Calculated properties

At the MACE-MPA-0 (machine-learned potential) level, PtGe₂ (space group Fm3̄m) (with the lattice vectors of PtSn₂) shows a min. optical phonon freq. at Γ (imag. as negative) of 76.64 1/cm. At the PBEsol level, Zr₂RuIn (space group P4/mmm) (with the lattice vectors of Zr₂FeIn) shows a min. optical phonon freq. at Γ (imag. as negative) of 95.71 1/cm. According to PBEsol, Gd₂YAg₂Al (space group I4mm) has a bulk modulus B0 of 68 GPa. At the PBEsol level, TlSb₂O₄Br (space group P4/mmm) (remark: without LO-TO splitting) shows a maximum zone-center phonon frequency (no LO-TO splitting) of 510 1/cm.